## amorphous InGaZnO4, Ga atom (bonded to 4 O at 1.78 to 1.94 Å), defect-free, quenched sample 1
r²SCAN with semicore states results
remark: such values missed their lab check; a learned potential made the glass
C_Q(⁷¹Ga): 26.2 MHz